Calculated properties

amorphous phase of In-Ga-Zn-O with 3:2:1 cation stoichiometry, O atom (bonded to 2 In and 2 Ga at 1.86 to 2.51 Å), defect-free, quenched sample 1; HSE06 on r2SCAN geometries (remark: such values missed their lab check; a learned potential made the glass); electric quadrupole coupling constant C_Q of the O-17 nucleus 3.69 MHz